Computed values

r²SCAN predicts that hexagonal MoN₄Ti₃ (P6̄m2) (in the W₃MoN₄ lattice) has a mean distance to the nearest neighbour of 2.176 Å and a mean distance from the Ti site to its 6 nearest neighbours of 2.187 Å.
HSE06 predicts that In2Ga2PAs3 (P3m1) has a volume of 25.0 Å³/atom.
HSE06 gives cubic Be₃HgTe₄ (P4̄3m) a theoretical band gap of 1.71 eV.
PBEsol gives Heusler GaNi₂Ti (remark: without LO-TO splitting) a top optical phonon of 256 cm-1.
r²SCAN predicts that hexagonal CaIn₂Pd₄Y (P6̄m2) has a theoretical band gap of 0.00 eV.
MACE-MPA-0 (machine-learned potential) gives trigonal Ag₃O (P3̄1m) an energy of formation of -0.09 eV/atom.
AM05 gives orthorhombic ordered Ta₀.₅Nb₀.₅N (Amm2) a volume of 10.5 Å³/atom.
PET-MAD-S 1.6 (machine-learned potential) gives Ru a lowest optical phonon at the zone centre (negative if imaginary) of 187.3 cm⁻¹.